Ag3Cu3Sn2 [P-6m2, #187]
functional: r²SCAN
enthalpy of formation: 0.11 eV/atom

PtCu2Al [R3m, #160]
functional: PBEsol
volume per atom: 12.9 A^3/atom

platinum
functional: CHGNet 0.3.0 (machine-learned potential)
bulk modulus B: 237 GPa
expt.: bulk modulus = 282.7 GPa (fcc, 298 K, derived from single-crystal elastic constants)

K6TaNbSe16 [C2, #5], -1% (001) biaxial strain
functional: HSE06@PBE
computed lowest direct bandgap: 1.814 eV